DFT results

DFT-r2SCAN predicts that InAs (F-43m) with S on 3.12% of the As sites (5.6×10²⁰ cm⁻³) (periodic array of neutral dopants, at the undoped r2SCAN+rVV10 lattice, no spin-orbit coupling) (remark: the same calculation in HSE06 missed its lab check) has a computed energy gap change due to doping, between the band edges of host character of -0.029 eV.
DFT-r2SCAN predicts that 1.0×10²¹ cm⁻³ N-doped SiC (polytype 4H, P63mc, C-site dopant fraction 2.08%) (periodically repeated neutral dopants, k site coordinated by 4 Si, r2SCAN lattice constants of the pristine host, site symmetry 3m, no SOC) (remark: the same calculation in HSE06 missed its lab check; another form is close in energy, and other methods may prefer it) has a computed energy gap change due to doping, between the band edges of host character of -0.042 eV.